| crystal | symmetry | system | method | remark | result |
|---|---|---|---|---|---|
| Pd₆Ca₂Sb | C2/m | palladium-site gold (10-fold site), 1 out of 24 | HISS | - | average DOS within approximately ±0.4 eV of the Fermi level 0.365 states/eV per atom |
| ZrScF₆ | Fm3̄m | zirconium-site hafnium, 1 out of 4 | DFT-r2SCAN | - | average DOS within approximately ±0.4 eV of the Fermi level 0.566 states/eV per atom |
| Pt₂Ge | P31m | - | DFT-r2SCAN | doubtful | average DOS within approximately ±0.4 eV of the Fermi level 0.202 states/eV per atom |
| SnZnNbTi | Pmmm | - | HSE12 | - | average DOS within approximately ±0.4 eV of the Fermi level 0.334 states/eV per atom |
| D019 WIr3 | P63/mmc | - | HSE12 | - | average DOS within approximately ±0.4 eV of the Fermi level 0.417 states/eV per atom |
| Heusler AlPd₂Ti | - | titanium-site molybdenum, 1 out of 8 | DFT-r2SCAN | - | average DOS within approximately ±0.4 eV of the Fermi level 0.713 states/eV per atom |
| Al₂CuAg | P3m1 | aluminum-site indium (next to 3 Ag and 9 Al), 1 out of 18 | DFT-r2SCAN | - | average DOS within approximately ±0.4 eV of the Fermi level 0.280 states/eV per atom |
| BiGaBa₆Sb | P6̄ | - | DFT-PBEsol | - | average DOS within approximately ±0.4 eV of the Fermi level 1.014 states/eV per atom; mixing enthalpy with respect to P6̄2m Ba₆GaSb₂ and P6̄2m Ba₆GaBi₂ 0.294 meV per atom |
| Mo12PtSi3 | Pmmm | neutral Mo vacancy (site 4 of 5), 32-atom cell | DFT-r2SCAN | - | average DOS within approximately ±0.4 eV of the Fermi level 0.603 states/eV per atom |
| Cu₃Pd₄Pt | Pmma | neutral platinum antisite on the copper site (site 1 of 3), 32-site supercell | r²SCAN+SOC | - | average DOS within approximately ±0.4 eV of the Fermi level 0.869 states/eV per atom |
| WRuO₅ | Amm2 | oxygen-site nitrogen (next to 1 Ru and 2 W), -0.75% biaxial strain in the (100) plane (indexed on the ordered cell), 10% N doping | DFT-PBEsol | - | average DOS within approximately ±0.4 eV of the Fermi level 0.384 states/eV per atom |
| IrLa₂Ge₃ | P6/mmm | lanthanum-site barium (next to 12 Ge), 1 out of 8 | DFT-r2SCAN | - | average DOS within approximately ±0.4 eV of the Fermi level 0.426 states/eV per atom |